DFT results

crystal  case  theory  remark  result
clean (0001) surface of ruthenium  dicarbonyl(cyclopentadienyl)(ethyl)ruthenium adsorbed on a full inhibitor layer of aniline (bound by aniline → C6H6N* + ½ H2; 1.9 per nm²), at a gas pressure of 10 Pa, in a 1.57 nm² simulation cell  transition-state theory on optB88-vdW//r2SCAN+rVV10  not checked against measurements; with estimated vibrations  log10 of the equilibrium fractional coverage by the intact molecule at 250 °C, ignoring reactions -1.6
non-crystalline Ta₂O₅ with 4.7 surface OH groups per square nanometer  HfCl4 adsorbed on a full inhibitor layer of butylphosphonic acid (bound by BuPO3H2 + OH* → PC4H10O3* + H2O; 4.7 per nm²), at a gas pressure of 10 Pa, in a 1.27 nm² simulation cell  transition-state theory on r2SCAN+rVV10  not checked against measurements; one patch of a glass that a learned potential made; the slab has a lower form; with estimated vibrations  log10 of the equilibrium fractional coverage by the intact molecule at 250 °C, ignoring reactions -8.6
a-Al₂O₃ (7.2 OH/nm²) after the reaction O-H* + Mo(NMe2)4 → O-Mo(NMe2)3* + HNMe2  H2 adsorbed, at a gas pressure of 10 Pa, in a 1.11 nm² simulation cell  transition-state theory on r2SCAN+rVV10  not checked against measurements; a structure isn't fully relaxed; its electronic state is in doubt; one patch of a glass that a learned potential made; the precursor's own reaction is doubtful; the slab has a lower form  log10 of the equilibrium fractional coverage by the intact molecule at 250 °C, ignoring reactions -8.8
clean (110) surface of tungsten  MoO2Cl2 adsorbed on a full inhibitor layer of 3-hexyne (bound by hexyne → C6H9* + ½ H2; 3.4 per nm²), less one molecule per cell,, at a gas pressure of 10 Pa, in a 1.48 nm² simulation cell  transition-state theory on optB88-vdW//r2SCAN+rVV10  not checked against measurements; with estimated vibrations  log10 of the equilibrium fractional coverage by the intact molecule at 400 °C, ignoring reactions 0.0
methylated amorphous SiO2 (a model of SiOCH), with 2.8 Si-CH3 and 1.4 OH per nm²  bis(2,4-dimethylpentadienyl)ruthenium adsorbed, 1.45 nm² cell, gas at 10 Pa  transition-state theory on rev-vdW-DF2//r2SCAN+rVV10  not checked against measurements; one patch of a glass that a learned potential made; the slab may have a lower form  log10 of the equilibrium fractional coverage by the intact molecule at 250 °C, ignoring reactions -7.7
clean amorphous HfO₂  MoOCl4 adsorbed, at a gas pressure of 10 Pa, in a 1.19 nm² simulation cell  transition-state theory on ωB97M-V//r2SCAN+rVV10  not checked against measurements; one patch of a glass that a learned potential made; the adsorbed molecule has a nearly broken bond  log10 of the equilibrium fractional coverage by the intact molecule at 250 °C, ignoring reactions 0.0
clean (110) surface of molybdenum  Mo(CO)6 adsorbed on a full inhibitor layer of pivalic acid (bound by tBuCOOH → C5H9O* + O* + ½ H2; 2.6 per nm²), at a gas pressure of 10 Pa, in a 1.54 nm² simulation cell  transition-state theory on rev-vdW-DF2//r2SCAN+rVV10  not checked against measurements; with estimated vibrations  log10 of the equilibrium fractional coverage by the intact molecule at 250 °C, ignoring reactions -10.3
amorphous Si₃N₄ surface with 4.3 NH₂ nm⁻² and 4.3 NH nm⁻²  tetrakis(tert-butoxo)hafnium adsorbed on a full inhibitor layer of butanal (bound by butanal → C4H8O*; 0.9 per nm²), at a gas pressure of 10 Pa, in a 1.16 nm² simulation cell  transition-state theory on rev-vdW-DF2//r2SCAN+rVV10  not checked against measurements; crowded by its periodic images; one patch of a glass that a learned potential made; the slab has a lower form; with estimated vibrations  log10 of the equilibrium fractional coverage by the intact molecule at 250 °C, ignoring reactions -6.1
non-crystalline TiO₂ with 4.1 surface OH groups per square nanometer  tricarbonyl(2,3-dimethylbutadiene)ruthenium adsorbed, at a gas pressure of 10 Pa, in a 1.46 nm² simulation cell  transition-state theory on ωB97M-V//r2SCAN+rVV10  not checked against measurements; its electronic state is in doubt; one patch of a glass that a learned potential made  log10 of the equilibrium fractional coverage by the intact molecule at 250 °C, ignoring reactions -4.9
hydroxylated (1̄11) surface of monoclinic ZrO₂, with 4.5 bridging OH groups per nm²  HfCl4 adsorbed on a full inhibitor layer of bis(dimethylamino)dimethylsilane (bound by SiMe2(NMe2)2 + H* → SiC4H12N* + C2H7N; 2.3 per nm²), less one molecule per cell,, at a gas pressure of 10 Pa, in a 1.33 nm² simulation cell  transition-state theory on HSE06-D3(BJ)//r2SCAN+rVV10  not checked against measurements; with estimated vibrations  log10 of the equilibrium fractional coverage by the intact molecule at 250 °C, ignoring reactions 0.0
clean (111) surface of copper  (cyclopentadienyl)tris(dimethylamido)hafnium adsorbed on a full inhibitor layer of pivalic acid (bound by tBuCOOH → C5H9O2* + ½ H2; 3.4 per nm²), less one molecule per cell,, at a gas pressure of 10 Pa, in a 1.48 nm² simulation cell  transition-state theory on rev-vdW-DF2//r2SCAN+rVV10  not checked against measurements; the inhibitors move aside, over an unknown barrier; with estimated vibrations  log10 of the equilibrium fractional coverage by the intact molecule at 250 °C, ignoring reactions -7.2
bare TiN(100)  MoF6 adsorbed on a full inhibitor layer of butanal (bound by butanal → C4H7O* + ½ H2; 5.6 per nm²), less one molecule per cell,, 1.78 nm² cell, gas at 10 Pa  transition-state theory on r2SCAN+rVV10  not checked against measurements; with estimated vibrations  log10 of the equilibrium fractional coverage by the intact molecule at 400 °C, ignoring reactions 0.0